Calculated properties

## *MoO2Cl2 → *MoOCl2 + *O on NH*-precovered Mo(110), 7.1 NH* nm⁻², 1.12 nm² cell
harmonic transition-state theory on RPBE//rev-vdW-DF2 results
remark: the layer has a lower arrangement that the search missed; the layer rearranges into a higher form than its reference, and a lower one may exist; the search may have missed a lower arrangement of the layer; may be too fast, as any rise to the separated fragments isn't counted
log10 of the reactive sticking coefficient at 300 °C, neglecting site blocking by the layer: 0.0

## reaction Ru(EtCp)2* → Ru(cyclo[C(CHCH3)CHCHCHCH])(EtCp)* + H* on Ru(0001) precovered with 10.1 H per nm², 1.59 nm² cell
harmonic transition-state theory on optB88-vdW//rev-vdW-DF2 results
remark: the same calculation in rev-vdW-DF2 missed its lab check on clean surfaces' barriers; the search may have missed a lower arrangement of the layer; any barrier to entering the layer is left out; may be too fast, as any rise to the separated fragments isn't counted
log10 of the reactive sticking coefficient at 300 °C, neglecting site blocking by the layer: 0.0

## reaction Cu(acac)2* → Cu(acac)* + acac* on Al-terminated θ-CuAl2(001) precovered with 15.9 Al per nm², 1.83 nm² cell, acac: acetylacetonate
harmonic transition-state theory on optB88-vdW//rev-vdW-DF2 results
remark: the same calculation in rev-vdW-DF2 missed its lab check on clean surfaces' barriers; the saddle is mainly another motion than the bond's breaking; may be too fast, as any rise to the separated fragments isn't counted
log10 of the reaction probability per gas-surface collision at 300 °C: 0.0

## the reaction CH3CH(CH3)OH* → CH3C(CH3)OH* + H* on Rh(111) precovered with 9.9 CO per nm², 1.01 nm² cell
harmonic transition-state theory on RPBE//rev-vdW-DF2 results
remark: the barrier may be too low, as DFT didn't follow the whole path; any barrier to entering the layer is left out; may be too fast, as any rise to the separated fragments isn't counted
log10 of the reactive sticking coefficient at 300 °C, neglecting site blocking by the layer: -20.2